Calculated properties

| Formula | Symmetry | Theory | Remark | Magnetic moment per atom [μ_B/atom] |
|---|---|---|---|---|
| NbO(AsO4) | P4/n | HSE06 | - | 0.00 |
| Cu3HgO4 | P-1 | r2SCAN+U | - | 0.00 |
| Sn2SbO6 | P2_1 | r2SCAN+rVV10 | - | 0.00 |
| TlIn3Al4Se8 | P-1 | r2SCAN+rVV10 | - | 0.00 |
| CaMo4Au2 | I4/mmm | r2SCAN | - | 0.00 |
| MgNiFeSnSe4 | Pmmn | r2SCAN+rVV10 | - | 0.00 |
| Y2CoVN4 | P2_1/m | r2SCAN | - | 0.00 |
| Zn2O | P2_1 | r2SCAN | - | 0.00 |
| PtIn2Te5 | Pmma | r2SCAN+rVV10 | - | 0.00 |
| CaFe4As12 | Im-3 | r2SCAN | - | 0.11 |
| Ti3Mn4AlH | Pmmm | PBEsol | - | 0.38 |
| BiRuF7 | C2/m | r2SCAN+rVV10 | the magnetic order is undecided | 0.00 |
| ordered Li3Se0.5S1.5 | R-3 | r2SCAN | - | 0.00 |
| ordered FeSn0.5Ge0.5 | P4/nmm | r2SCAN | the magnetic order is undecided | 0.00 |
| LiYZrON2 | Imm2 | r2SCAN+rVV10 | - | 0.00 |
| Cr4Pd | I4/m | optB86b-vdW | - | 0.00 |